Computed values

compound & space group & case & method & sub-direct-gap refractive index n(589 nm) & double refraction at 589 nm (if that is longer than the direct-gap wavelength) \\
\hline
rhombohedral LiVO$_3$ & R3c, rhombohedral & gap: own, wavelength: 589, thickness: 500 & r2SCAN with independent particles and r2SCAN's gap, at 589 nm & 2.82 & 0.500 \\
Cs$_2$AgSbCl$_6$ double perovskite & Fm$\bar{3}$m, cubic & gap: HSE06, wavelength: 589, thickness: 500 & r2SCAN+rVV10 with independent particles and HSE06's gap, at 589 nm & 2.22 & 0.000 \\
monoclinic TiNbSbO$_6$ & C2, monoclinic & gap: G0W0, wavelength: 589, thickness: 500 & r2SCAN with independent particles and G0W0's gap, at 589 nm & 2.39 & 0.096 \\
LiBeCl3 & C2/m & gap: HSE06, wavelength: 589, thickness: 500 & r2SCAN+rVV10 with independent particles and HSE06's gap, at 589 nm & 1.72 & 0.025 \\
gamma-PdCl2 & P21/c & gap: HSE06, wavelength: 589, thickness: 500 & r2SCAN+rVV10 with independent particles and HSE06's gap, at 589 nm & 2.51 & 0.601 \\
monoclinic Hg$_2$Nb$_2$O$_6$Se & C2, monoclinic & gap: HSE06, wavelength: 589, thickness: 500 & r2SCAN with independent particles and HSE06's gap, at 589 nm & 2.56 & 0.023 \\
monoclinic HgGaBSe$_4$ & Pc, monoclinic & gap: G0W0, wavelength: 589, thickness: 500 & r2SCAN+rVV10 with independent particles and G0W0's gap, at 589 nm & 3.04 & 0.261 \\